compound	space group	method	result
ReAg3Br2Cl6	#12	r2SCAN+rVV10	nearest-neighbour Re–Cl distance 2.33 angstrom; nearest-neighbour Ag–Br distance 2.61 angstrom; nearest-neighbour Ag–Cl distance 2.75 angstrom
CuScSi	#11	r2SCAN	nearest-neighbour Cu–Si distance 2.39 angstrom; nearest-neighbour Sc–Si distance 2.72 angstrom
Bi3La6SbTe2	#12	r2SCAN+rVV10	nearest-neighbour La–Sb distance 3.24 angstrom; nearest-neighbour La–Bi distance 3.25 angstrom; nearest-neighbour La–Te distance 3.29 angstrom
Al8Fe4Er	#139	r2SCAN	shortest Fe–Fe distance 2.50 angstrom; nearest-neighbour Fe–Al distance 2.52 angstrom; nearest-neighbour Er–Al distance 2.96 angstrom
Fr6H5Br	C2/m	r2SCAN+rVV10	nearest-neighbour Fr–H distance 3.06 angstrom; nearest-neighbour Fr–Br distance 3.55 angstrom
IrNiSi2	#26	r2SCAN	nearest-neighbour Ni–Si distance 2.30 angstrom; nearest-neighbour Ir–Si distance 2.37 angstrom
PuUK2S4	#10	r2SCAN+rVV10	nearest-neighbour U–S distance 2.80 angstrom; nearest-neighbour Pu–S distance 2.83 angstrom; nearest-neighbour K–S distance 3.18 angstrom
Ta2Fe3Co	P63/mmc	r2SCAN	shortest Fe–Fe distance 2.39 angstrom; nearest-neighbour Fe–Co distance 2.43 angstrom; nearest-neighbour Ta–Fe distance 2.77 angstrom